Crystal  System  Method  Remark  Result
freestanding HfO₂ membrane with (010) faces and 6 cation layers, derived from the polar oIII polymorph (Pca2_1)  P ∥ c, 2 NH₃(ads) per face, 26 Å² cell  PBEsol on r2SCAN+rVV10 geometries  not checked against measurements  surface energy σ (mean of both faces, relative to the crystal and free NH3 at 0 K) 0.34 J m⁻²; E_rel w.r.t. monoclinic P21/c bulk and NH₃(g) at 0 K 152.3 meV per cation
freestanding Hf₀.₅Zr₀.₅O₂ membrane with (001) faces and 3 cation layers, derived from the polar oIII polymorph (Pca2_1)  1 O²⁻ per 53 Å² in excess on the positive surface with an equal deficit on the negative surface, 1×2 cell, Hf and Zr occupying alternate planes, polar along c  LDA on r2SCAN+rVV10 geometries  not checked against measurements; it may have no barrier to the lower form; only metastable  surface energy σ (mean of both faces) 2.13 J m⁻²; energy difference E − Em (m: bulk monoclinic P21/c phase) 1217.1 meV per cation; vacuum level offset ΔE_vac (positive polar face minus negative polar face) 0.68 eV